Simulation summary

Task: estimate the vdW-DF-cx result for Cs2CaMn2Te4 (C2/m) (+2.4% biaxial strain in the (010) plane).
Answer: magnetic moment 0.00 μB per atom

Task: estimate the r²SCAN result for Y2NiO4 (No. 139) (using the La2NiO4 cell parameters).
Answer: magnetic moment 0.00 μB per atom